Sr2Ca3IrPd (P-1) by HSE (remark: doubtful: it includes the strain energy of another functional's geometry) -> alloy formation enthalpy from the C2/m parent compounds Sr2Ca3Ir2 and Sr2Ca3Pd2 -12.65 meV atom⁻¹
Sc6CuTe2 (P-62m), neutral Sc vacancy (11-fold site), 27-atom cell by GGA-PBEsol -> density of electronic states g(E) within roughly 0.4 eV on either side of the Fermi level 1.168 states/eV per atom
Ta3Nb2C5 (Immm) by r2SCAN+rVV10 -> volume 11.1 A^3/atom
kotulskite (palladium monotelluride), Bi_Pd defect, 12.5% Bi by LDA (VWN) -> density of electronic states g(E) within roughly 0.4 eV on either side of the Fermi level 0.556 states/eV per atom
Rb2Te5 (C2/m), (001)-oriented surface, 5.1 Å film by GW (G0W0@r2SCAN) -> calculated Eg 2.14 eV
TiNiCo6 (Fm-3m) by SCAN (remark: doubtful) -> density of electronic states g(E) within roughly 0.4 eV on either side of the Fermi level 0.655 states/eV per atom, electron spin polarization in an energy window around EF -67.38 %, largest local magnetic moment (spin contribution) 1.615 Bohr magnetons
Sc2W2C3 (C2/m), (110) surface, 9.1 Å film by r²SCAN -> avg. NN distance rNN 2.092 Å, slab thickness d between the centres of the outermost atoms 8.162 Å, minimum interatomic distance 1.999 Å
BaLaNi2As2 (P-3m1) by r²SCAN -> density of electronic states g(E) within roughly 0.4 eV on either side of the Fermi level 0.606 states/eV per atom